Computed values

Calculations on C3H9ClSi (P21/m) (+1.8% shear strain between [001] and [010]) with HSE06+BSE yield a binding energy of the lowest direct exciton of 1.548 eV, an energy of the lowest bright exciton of 6.095 eV and a refractive index at 589 nm with excitons of 1.668.